Simulation summary

When Sb3AsSe3 (space group #160) is calculated with r2SCAN+rVV10, the reciprocal of the direction-averaged inverse hole effective mass is 0.924 m_0. We ran LDA on Zr2As3PS12 (space group #6) (+2.25% shear strain between [001] and [010]) (remark: doubtful) and found that its reciprocal of the direction-averaged inverse hole effective mass is 0.825 m_0. When KLaZr2O6 (space group #121) (-2.4% biaxial strain in the (001) plane) is calculated with r2SCAN, the reciprocal of the direction-averaged inverse hole effective mass is 1.332 m_0, the ΔE vs. the undeformed cell is 15.81 meV atom⁻¹ and the direction-averaged in-plane stress σ_ip (positive for tension) is -7.546 GPa. When ZrSn3Se8 (space group #164) (+1.5% biaxial strain in the (0001) plane) is calculated with r2SCAN, the reciprocal of the direction-averaged inverse hole effective mass is 0.470 m_0. When HfSn2SiO8 (space group #47) (+1% biaxial strain in the (001) plane) is calculated with PBEsol, the reciprocal of the direction-averaged inverse hole effective mass is 1.990 m_0, the ΔE vs. the undeformed cell is 3.826 meV atom⁻¹ and the direction-averaged in-plane stress σ_ip (positive for tension) is 5.740 GPa. We ran r2SCAN on Cs2TaNbO6 (space group #25) (-1.2% biaxial strain in the (001) plane) (remark: doubtful) and found that its reciprocal of the direction-averaged inverse hole effective mass is 1.573 m_0. We ran PBE on CsLiCrO4 (space group F-43m) (-3% biaxial strain in the (111) plane) (remark: doubtful) and found that its reciprocal of the direction-averaged inverse hole effective mass is 2.576 m_0. When K2TaNbO6 (space group #123) is calculated with PBEsol (remark: doubtful), the reciprocal of the direction-averaged inverse hole effective mass is 1.456 m_0.